DFT results

Q: What does r²SCAN give for the (001) surface of Pt5NiCu6 (Immm) (11.4 Å film) (remark: doubtful: it includes the strain energy of another functional's geometry)?
A: The surface energy per unit area is 1.82 J/m2.

Q: What does optB88-vdW give for a (100) slab of AlSr2GeAs (P21/m) (film thickness 14.6 Å) (remark: doubtful: it includes the strain energy of another functional's geometry)?
A: The surface energy per unit area is 0.48 J/m2.